amorphous InGaZnO4, O atom (neighbours Ga at 1.85 Å (which has 4 O), Zn at 1.94 Å (4 O), Zn at 1.98 Å (4 O); 2.39 Å from the defect) at interstitial H (charge 0; as H on metal; nearest metals Zn at 2.0 Å, Ga at 2.3 Å, Ga at 2.5 Å, Zn at 2.6 Å and Zn at 2.7 Å) by LAK on r2SCAN geometries (remark: a learned potential made the glass; the structure isn't a minimum in HSE06; this form is never the stable one in HSE06) → s-like net spin within the atom's PAW radius 0.003 electrons, l = 1 projected spin population in the atom's PAW augmentation sphere 0.052 electrons